{"formula": "C4H5CuN2S3", "sg": "P21/c", "xc": "r²SCAN+rVV10", "minimum N–H interatomic distance [Å]": 1.02, "minimum C–H interatomic distance [Å]": 1.09, "minimum C–N interatomic distance [Å]": 1.18, "minimum C–S interatomic distance [Å]": 1.64, "minimum Cu–N interatomic distance [Å]": 1.91}
{"formula": "YFe6In6", "sg": "Immm", "xc": "r2SCAN", "Fe–Fe nearest-neighbor distance [Å]": 2.66, "minimum Fe–In interatomic distance [Å]": 2.75, "minimum Y–In interatomic distance [Å]": 3.07}
{"formula": "RbIn2UBr6", "sg": "R3", "xc": "r²SCAN+U", "minimum U–Br interatomic distance [Å]": 2.92, "minimum In–Br interatomic distance [Å]": 3.23, "minimum Rb–Br interatomic distance [Å]": 3.37}
{"formula": "CrFeB3", "sg": "Cmcm", "xc": "r2SCAN", "B–B nearest-neighbor distance [Å]": 1.70, "minimum Fe–B interatomic distance [Å]": 2.09, "minimum Cr–B interatomic distance [Å]": 2.27}
{"formula": "La2Pt4GaGe3", "sg": "P-4m2", "xc": "r2SCAN", "minimum Pt–Ge interatomic distance [Å]": 2.48, "minimum Pt–Ga interatomic distance [Å]": 2.54, "minimum La–Ga interatomic distance [Å]": 3.32}
{"formula": "Ba2PdCmO6", "sg": "Fm-3m", "xc": "r2SCAN", "minimum Pd–O interatomic distance [Å]": 2.01, "nearest-neighbour distance d(Cm–O) [Å]": 2.18, "minimum Ba–O interatomic distance [Å]": 2.96}
{"formula": "CaMnCoGe2", "sg": "I-4m2", "xc": "r2SCAN", "minimum Co–Ge interatomic distance [Å]": 2.42, "minimum Mn–Ge interatomic distance [Å]": 2.42, "minimum Ca–Ge interatomic distance [Å]": 3.15}
{"formula": "LaIr2SnAs", "sg": "P4/nmm", "xc": "r2SCAN", "minimum Ir–As interatomic distance [Å]": 2.47, "minimum Ir–Sn interatomic distance [Å]": 2.65, "minimum La–As interatomic distance [Å]": 3.25}
{"formula": "C14H12CoN2O10", "sg": "P-1", "xc": "r²SCAN+rVV10", "minimum H–O interatomic distance [Å]": 0.98, "minimum H–C interatomic distance [Å]": 1.08, "minimum C–O interatomic distance [Å]": 1.24, "minimum N–C interatomic distance [Å]": 1.33, "C–C nearest-neighbor distance [Å]": 1.38, "minimum Co–O interatomic distance [Å]": 2.07}
{"formula": "Mg6PdSn2", "sg": "P-62m", "xc": "r2SCAN", "minimum Mg–Pd interatomic distance [Å]": 2.67, "minimum Mg–Sn interatomic distance [Å]": 3.02}
{"formula": "U2VS6", "sg": "P2_1/c", "xc": "r2SCAN", "minimum V–S interatomic distance [Å]": 2.36, "minimum U–S interatomic distance [Å]": 2.66}
{"formula": "Sr3Pd2Ga3", "sg": "Cmcm", "xc": "r2SCAN", "minimum Pd–Ga interatomic distance [Å]": 2.55, "minimum Sr–Ga interatomic distance [Å]": 3.18, "minimum Sr–Pd interatomic distance [Å]": 3.25}